Calculated properties

CuPtIrS4 (space group Imma) | DFT-r2SCAN | unsigned quadrupole coupling constant (QCC) of Ir: 245 MHz | highest-frequency Ir NQR line: 123 MHz